DFT results

- thallium monotelluride (I4/mcm, #140), r2SCAN lattice parameters and atomic positions: DFT-HSE06 (remark: without dispersion, so weakly bound layers or chains may lie too far apart) ballistic conductance per unit area across the (001) plane 0.217 ×10¹⁵ S/m², ballistic conductance per unit area across the (100) plane 0.0691 ×10¹⁵ S/m², ballistic conductance per unit area across the (110) plane 0.0703 ×10¹⁵ S/m², ballistic conductance per unit area across the (101) plane 0.200 ×10¹⁵ S/m², ballistic conductance per unit area across the (111) plane 0.187 ×10¹⁵ S/m²
- θ-tantalum mononitride, r2SCAN lattice parameters and atomic positions: r2SCAN + SOC (remark: its Fermi surface is small, so slight doping could change this greatly) ballistic conductance per unit area across the (0001) plane 0.00937 ×10¹⁵ S/m², ballistic conductance per unit area across the (10-10) plane 0.0116 ×10¹⁵ S/m², ballistic conductance per unit area across the (11-20) plane 0.0116 ×10¹⁵ S/m², ballistic conductance per unit area across the (10-11) plane 0.0110 ×10¹⁵ S/m²
- antiperovskite Y3AlC, r2SCAN lattice parameters and atomic positions: DFT-PBEsol (remark: its Fermi surface is small, so slight doping could change this greatly) ballistic conductance per unit area across the (001) plane 0.0370 ×10¹⁵ S/m², ballistic conductance per unit area across the (110) plane 0.0350 ×10¹⁵ S/m², ballistic conductance per unit area across the (111) plane 0.0346 ×10¹⁵ S/m²
- LiYGa4 (P-6m2, #187), r2SCAN lattice parameters and atomic positions: r2SCAN + SOC ballistic conductance per unit area across the (0001) plane 0.0695 ×10¹⁵ S/m², ballistic conductance per unit area across the (10-10) plane 0.0823 ×10¹⁵ S/m², ballistic conductance per unit area across the (11-20) plane 0.0827 ×10¹⁵ S/m², ballistic conductance per unit area across the (10-11) plane 0.0816 ×10¹⁵ S/m²
- MgNiGe (Pnma, #62), r2SCAN cell and atomic positions, with c > a > b: DFT-r2SCAN ballistic conductance per unit area across the (001) plane 0.495 ×10¹⁵ S/m², ballistic conductance per unit area across the (100) plane 0.409 ×10¹⁵ S/m², ballistic conductance per unit area across the (010) plane 0.658 ×10¹⁵ S/m², ballistic conductance per unit area across the (110) plane 0.599 ×10¹⁵ S/m², ballistic conductance per unit area across the (101) plane 0.473 ×10¹⁵ S/m², ballistic conductance per unit area across the (011) plane 0.639 ×10¹⁵ S/m²
- HfRuP (P-62m): TASK (remark: not checked against measurements; the lattice has imaginary phonons at 295 K in one or more functionals) ballistic conductance per unit area across the (0001) plane 0.688 ×10¹⁵ S/m², ballistic conductance per unit area across the (10-10) plane 0.269 ×10¹⁵ S/m², ballistic conductance per unit area across the (11-20) plane 0.270 ×10¹⁵ S/m², ballistic conductance per unit area across the (10-11) plane 0.605 ×10¹⁵ S/m², ⟨G/A⟩ in the ballistic limit, averaged over all plane normals 0.451 ×10¹⁵ S/m²
- Cs5Hg19 (I4/m, #87), r2SCAN lattice parameters and atomic positions: DFT-r2SCAN ballistic conductance per unit area across the (001) plane 0.115 ×10¹⁵ S/m², ballistic conductance per unit area across the (100) plane 0.183 ×10¹⁵ S/m², ballistic conductance per unit area across the (110) plane 0.181 ×10¹⁵ S/m², ballistic conductance per unit area across the (101) plane 0.158 ×10¹⁵ S/m², ballistic conductance per unit area across the (111) plane 0.166 ×10¹⁵ S/m²
- Ni3Sn (Pmmn, #59), cell chosen so that a < b: RPBE (remark: not checked against measurements) ballistic conductance per unit area across the (001) plane 0.723 ×10¹⁵ S/m², ballistic conductance per unit area across the (100) plane 0.743 ×10¹⁵ S/m², ballistic conductance per unit area across the (010) plane 0.649 ×10¹⁵ S/m², ballistic conductance per unit area across the (110) plane 0.731 ×10¹⁵ S/m², ballistic conductance per unit area across the (101) plane 0.780 ×10¹⁵ S/m², ballistic conductance per unit area across the (011) plane 0.669 ×10¹⁵ S/m²